First-principles data

Within HSE, YHf2NbO8 (I-4m2) is found to have a computed smallest direct gap of 4.249 eV.

Within HSE, the lead indium tin oxide PbIn2SnO6 (R-3, #148) is found to have a computed smallest direct gap of 3.054 eV.

InGa3Al4N8 (P3m1) (+0.75% uniaxial strain along [0001]) was studied in HSE, where its computed smallest direct gap equals 2.541 eV, its hole mass (harmonic mean over directions) equals 0.799 m_e, its energy relative to the unstrained cell equals 0.720 meV/atom and its uniaxial stress, positive in tension equals 2.653 GPa.

Within HSE06+D3(BJ), C6H6O7 (P212121, #19) is found to have a computed smallest direct gap of 6.306 eV.

Within r2SCAN-L, ordered K0.5Li0.5NbS3 (R3, #146) (+1% (10-10) biaxial strain) is found to have a computed smallest direct gap of 1.478 eV.

Mg5BeSSe5 (R3, #146) was studied in GGA-PBEsol, where its computed smallest direct gap equals 2.755 eV.

LiN3 (R-3m) was studied in evGW0@r2SCAN, where its computed smallest direct gap equals 7.985 eV.

the cesium rubidium platinum hydride CsRbPtH4 (I-4m2, #119) (uniaxial strain ε = -1% along [100]) was studied in MVS, where its computed smallest direct gap equals 3.167 eV.

C4HN5 (P21/c, #14) (+0.8% (010) biaxial strain) was studied in rVV10, where its computed smallest direct gap equals 3.816 eV.

C3H6CrN2O6 (P21/m, #11) (pressurized to 1 GPa) was studied in HSE, where its computed smallest direct gap equals 2.828 eV.

Na5CuO2Te (P4/mmm, #123) ([100]–[001] shear strain: +1.2%) was studied in DD-r2SCANH, where its computed smallest direct gap equals 3.823 eV.

Within HSE06+D3, C12H10Br2CdN2O4 (P-1, #2) (using the C12H10Cl2CdN2O4 cell parameters) is found to have a computed smallest direct gap of 3.280 eV.